{"compound": "tetragonal HfO2", "method": "DFT (LDA)", "calculated bandgap [eV]": 4.61, "experimental value": "HfO2 (amorphous): band gap = 5.7 eV (electron energy loss spectroscopy)"}
{"compound": "Mg1 P1 Rb1", "space_group": "P4/nmm", "method": "hybrid DFT (HSE06)", "calculated bandgap [eV]": 2.31}
{"compound": "F3 Li2 Na1", "space_group": "Immm", "method": "DD-r²SCANH+SOC", "calculated bandgap [eV]": 13.54}
{"compound": "Br2 Li1 Rb1", "space_group": "Immm", "system": "at 1.5 GPa", "method": "DD-RSH-CAM", "calculated bandgap [eV]": 7.39}
{"compound": "Ga1 La2 Rh1", "space_group": "P4/mmm", "method": "hybrid DFT (HSE06)", "calculated bandgap [eV]": 0.00}
{"compound": "Co7 In1", "space_group": "Fm-3m", "system": "on the lattice of Rh7In", "method": "TM", "calculated bandgap [eV]": 0.00}
{"compound": "Al2 In6 O1", "space_group": "Fm-3m", "system": "on the lattice of Sc6Al2O", "method": "hybrid DFT (HSE06)", "calculated bandgap [eV]": 0.00}
{"compound": "Ca1 Ir1 La1 Ni1", "space_group": "Amm2", "method": "PBEsol+DMFT", "calculated bandgap [eV]": 0.00}
{"compound": "Ba2ScO3F", "space_group": "P4/nmm", "system": "-0.8% uniaxial strain along [001]", "method": "hybrid DFT (HSE06)", "calculated bandgap [eV]": 5.06}
{"compound": "Ba1 Bi1 I1 O2", "space_group": "Cmcm", "method": "DD-r²SCANH", "calculated bandgap [eV]": 4.88}
{"compound": "Cd6 S2 Se1 Te3", "space_group": "Cm", "method": "optB88-vdW", "calculated bandgap [eV]": 0.49}
{"compound": "Br2 Cl1 In2 Rb1", "space_group": "I4/mmm", "method": "hybrid DFT (HSE06)", "calculated bandgap [eV]": 2.53}
{"compound": "Cd1 S1 Se2 Zn2", "space_group": "Cm", "system": "+3% uniaxial strain along [100], other dimensions held", "method": "AM05", "calculated bandgap [eV]": 0.81}
{"compound": "F6 In1 Sr1", "space_group": "Fm-3m", "system": "on the lattice of CaInF6", "method": "r²SCAN+D3(BJ)", "calculated bandgap [eV]": 0.00}
{"compound": "C1 Mg2", "space_group": "Fm-3m", "system": "+3% biaxial strain in the (001) plane, other dimensions held", "method": "r²SCAN+D4", "calculated bandgap [eV]": 0.95}
{"compound": "Ga2 Mg1 N4 Si1", "space_group": "I-42m", "system": "+1.5% biaxial strain in the (001) plane", "method": "hybrid DFT (HSE06)", "calculated bandgap [eV]": 4.06}